First-principles data

According to HSE, magnesium-site dysprosium in niningerite (magnesium sulfide) (remark: further charges may be stable; 4f levels left out) has a (+/0) level relative to the valence band maximum of 3.78 eV and a (+/0) level's depth below the conduction band minimum of 0.02 eV.
At the HSE level, tellurium-site nitrogen in monoclinic ordered ZnTe0.5S0.5 (space group Cm, #8) (Wyck. 2a, frac. coords. 0.43 0 0.79) shows a (0/-) level relative to the valence band maximum of 0.05 eV and a (0/-) level's depth below the conduction band minimum of 2.06 eV.
According to r2SCAN with HSE06 band edges, a vacancy on the indium sublattice in monoclinic YIn3S6 (space group P2_1/m, #11) (2e (0.6, 0.25, 0.17)) (remark: further charges may be stable) has a (+/3-) level relative to the valence band maximum of 1.00 eV and a (+/3-) level's depth below the conduction band minimum of 0.97 eV.
At the r²SCAN level, gallium-site calcium paired with gallium-site magnesium in β-gallium oxide (space group C2/m, #12) shows a (0/-) level relative to the valence band maximum of 0.18 eV and a (-/2-) level relative to the valence band maximum of 0.59 eV.